Simulation summary

| Crystal | Space group | System | Theory | Remark | Energy of formation [eV] |
|---|---|---|---|---|---|
| Nb2PtSi2 | C2/m, no. 12 | neutral Si monovacancy (V_Si) (next to 7 Nb, 1 Pt and 1 Si), vs. pure elements, 30 atoms/cell | DFT-HSE06 | doubtful: it includes the strain energy of another functional's geometry | 2.39 |
| Ti3NbN | Pm-3m, no. 221 | neutral N monovacancy (V_N), vs. pure elements, 35 atoms/cell | r2SCAN+D3(BJ)+SOC | - | 4.68 |